Formula, Space group, Functional, Formation enthalpy [eV/atom]
YSc2Pd4Ga, R-3m, r²SCAN, -0.85
RbFeInCl6, C2, r2SCAN+U+rVV10, -1.54
La3CuZn2, P4/mmm, r²SCAN, -0.25
Sr7ZrSi6O21, R-3, r²SCAN, -3.29
C16H20CoO10, P-1, r2SCAN+rVV10, -0.52
YCo3, Pmmn, r²SCAN, -0.07
Pt6AuB3, P1, r²SCAN, -0.16
C12H16O6, P-1, r2SCAN+rVV10, -0.41
Mg2RhZn, Pm, r²SCAN, -0.37
Ni2Cu3Zn3, P-62m, r²SCAN, -0.07
LaCm4N5, I4, r²SCAN, -1.55
Pd12Ga3Al, P4/mmm, r²SCAN, -0.48
Pd2Au7, P-31m, r²SCAN, -0.06
NbMn, Pm-3m, r²SCAN, 0.02
Fe4Rh4Pd5, I4/m, r²SCAN, -0.10
CaY2Mg6, P6/mmm, r²SCAN, -0.06
Ni2PtSe6, C2/m, r2SCAN+rVV10, -0.36
ScAgZnSn, Pmmm, r²SCAN, -0.33
Mg3Cu8Sn, R3m, r²SCAN, -0.11
Mg3Ni2Si, Fd-3m, r²SCAN, -0.36
BaNbNiAs2, I-4m2, r²SCAN, -0.83
ScZr, C2/m, r²SCAN, 0.00
AsSe2, P21, r2SCAN+rVV10, -0.09
LiAg2IBr2, Cmc21, r2SCAN+rVV10, -0.74
Ba5Zn5In, P-6m2, r²SCAN, -0.28
SrMg2Zn2, I4/mmm, r²SCAN, -0.18
K4Pa3UO12, Im-3m, r²SCAN, -3.33
MnPd15Au4, P4/mmm, r²SCAN, -0.12
PdPtBi6, R-3, r2SCAN+rVV10, -0.10
Nb12InSb3, Pmmm, r²SCAN, -0.28
Cs3KMg2Cl8, P-3m1, r2SCAN+rVV10, -2.28
LuAgP2S6, P-31c, r2SCAN+rVV10, -0.82